Simulation summary

## Ru-Ni-Cu compound Ru$_2$NiCu (R$\bar{3}$m, #166), (11$\bar{2}$0) surface, slab thickness = 3.9 Å
DFT (PBEsol) results
electron work function: 4.53 eV

## Mo$_3$Se$_4$ (molybdenum selenide) (R$\bar{3}$m, #166), two-dimensional structure, 1-layer slab
PBE+D3(BJ) results
electron work function: 4.69 eV